Q: What does r2SCAN on r2SCAN+rVV10 geometries give for an N atom (in NO; bonded to O, and to C of the surface) of reacted NO (turned into CH3NO (with CH3 from the slab, on Si)) on CH$_{3}$-functionalized a-SiO$_{2}$ with 4.1 Si-CH$_{3}$ sites per nm² (at a coverage of 0.69/nm²) (remark: one small patch, and a learned potential made the glass; other products may be lower; less sure, as electrons probably drifted into a level that the hole pulls down)?
A: The Bader charge of N (with the core hole, counting its charge) is -0.38 e, the local spin moment of N (with the core hole) is 0.33 μB and the adsorbate's gain of Bader electrons with the core hole (which overstates the charge transfer) is 0.63.